compound & space group & theory & result \\
\hline
Nb5W4Rh & P4/mmm, no. 123 & r2SCAN meta-GGA & avg. Bader vol. (Nb) 14.2 Å3; avg. Bader vol. (W) 19.2 Å3; avg. Bader vol. (Rh) 19.1 Å3 \\
Ca4Pt3Au & P4/mmm, no. 123 & r2SCAN meta-GGA & avg. Bader vol. (Ca) 12.8 Å3; avg. Bader vol. (Pt) 30.4 Å3; avg. Bader vol. (Au) 29.6 Å3 \\